{"formula": "α-tellurium dioxide", "sg": "P4_12_12, #92", "xc": "a calculation of effective masses (r2SCAN on HSE06's structure, without spin-orbit coupling)", "lowest hole effective mass in any crystal direction [m₀]": 2.098, "largest principal effective mass of holes [m₀]": 3.405, "vertical energy spacing from the valence band edge to the next band below [eV]": 0.69}
{"formula": "zinc-blende cadmium sulfide", "xc": "a calculation of effective masses (r2SCAN on HSE06's structure, without spin-orbit coupling)", "lowest hole effective mass in any crystal direction [m₀]": 0.88, "largest principal effective mass of holes [m₀]": 0.88, "vertical energy spacing from the valence band edge to the next band below [eV]": 0.00, "minimum same-k energy spacing from the lowest conduction band to the next near the conduction band minimum in r²SCAN [eV]": 5.00, "minimum splitting between the top two valence bands near the VBM [eV]": 0.00, "measured": "CdS (phase not stated): hole mass 0.8 m_e (weighted average)"}
{"formula": "Ga3AlN4", "sg": "Pmm2", "xc": "a calculation of effective masses (r2SCAN on HSE06's structure, without spin-orbit coupling)", "lowest hole effective mass in any crystal direction [m₀]": 0.44, "largest principal effective mass of holes [m₀]": 4.43, "vertical energy spacing from the valence band edge to the next band below [eV]": 0.04, "closest approach in energy of the next band to the lowest conduction band in the vicinity of the CBM [eV]": 1.05, "minimum splitting between the top two valence bands near the VBM [eV]": 0.00}
{"formula": "CuSi2P3", "sg": "Cc, #9", "xc": "a calculation of effective masses (r2SCAN on HSE06's structure, without spin-orbit coupling)", "lowest hole effective mass in any crystal direction [m₀]": 0.28, "largest principal effective mass of holes [m₀]": 6.82, "vertical energy spacing from the valence band edge to the next band below [eV]": 0.88, "closest approach in energy of the next band to the lowest conduction band in the vicinity of the CBM [eV]": 0.69, "minimum splitting between the top two valence bands near the VBM [eV]": 0.23, "magnitude of the exchange splitting of the conduction band edge [eV]": 0.00}
{"formula": "thallium oxychloride", "sg": "Pmmn, #59", "xc": "a calculation of effective masses (r2SCAN on HSE06+D3's structure, without spin-orbit coupling)", "lowest hole effective mass in any crystal direction [m₀]": 0.96, "largest principal effective mass of holes [m₀]": 18.71, "vertical energy spacing from the valence band edge to the next band below [eV]": 0.00, "closest approach in energy of the next band to the lowest conduction band in the vicinity of the CBM [eV]": 2.42, "minimum splitting between the top two valence bands near the VBM [eV]": 0.00}
{"formula": "LiMgAlSe3", "sg": "Cm", "xc": "a calculation of effective masses (r2SCAN on HSE06's structure, without spin-orbit coupling)", "lowest hole effective mass in any crystal direction [m₀]": 0.43, "largest principal effective mass of holes [m₀]": 6.97, "vertical energy spacing from the valence band edge to the next band below [eV]": 0.74, "closest approach in energy of the next band to the lowest conduction band in the vicinity of the CBM [eV]": 1.26, "minimum splitting between the top two valence bands near the VBM [eV]": 0.47}
{"formula": "Cs3TlF4", "sg": "Pm-3m", "xc": "a calculation of effective masses (r2SCAN on HSE06's structure, without spin-orbit coupling)", "lowest hole effective mass in any crystal direction [m₀]": 0.93, "largest principal effective mass of holes [m₀]": 0.93, "vertical energy spacing from the valence band edge to the next band below [eV]": 1.34, "closest approach in energy of the next band to the lowest conduction band in the vicinity of the CBM [eV]": 0.54, "minimum splitting between the top two valence bands near the VBM [eV]": 1.11, "larger of mean me* and mean mh* at the r²SCAN level [m₀]": 0.93}
{"formula": "PbLuCuSe3", "sg": "Cmcm, #63", "xc": "a calculation of effective masses (r2SCAN on HSE06's structure, without spin-orbit coupling)", "lowest hole effective mass in any crystal direction [m₀]": 0.45, "largest principal effective mass of holes [m₀]": 2.01, "vertical energy spacing from the valence band edge to the next band below [eV]": 0.17, "closest approach in energy of the next band to the lowest conduction band in the vicinity of the CBM [eV]": 0.27, "minimum splitting between the top two valence bands near the VBM [eV]": 0.02, "larger of mean me* and mean mh* at the r²SCAN level [m₀]": 0.89}
{"formula": "Rb2Pb2O3", "sg": "R-3m, #166", "xc": "a calculation of effective masses (r2SCAN on HSE06's structure, without spin-orbit coupling)", "lowest hole effective mass in any crystal direction [m₀]": 0.35, "largest principal effective mass of holes [m₀]": 0.48, "vertical energy spacing from the valence band edge to the next band below [eV]": 1.30, "closest approach in energy of the next band to the lowest conduction band in the vicinity of the CBM [eV]": 0.00, "minimum splitting between the top two valence bands near the VBM [eV]": 1.21}
{"formula": "KLiO", "sg": "Cmce, #64", "xc": "a calculation of effective masses (r2SCAN on HSE06's structure, without spin-orbit coupling)", "lowest hole effective mass in any crystal direction [m₀]": 2.45, "vertical energy spacing from the valence band edge to the next band below [eV]": 0.01, "closest approach in energy of the next band to the lowest conduction band in the vicinity of the CBM [eV]": 1.27, "minimum splitting between the top two valence bands near the VBM [eV]": 0.00}